{"compound": "tetragonal Re3Ta5", "space_group": "P4/mmm", "system": "compare: elements", "method": "DFT-LDA", "volume V calculated within the local density approximation (LDA) [A^3/atom]": 16.01, "LDA formation energy [eV/atom]": -0.358}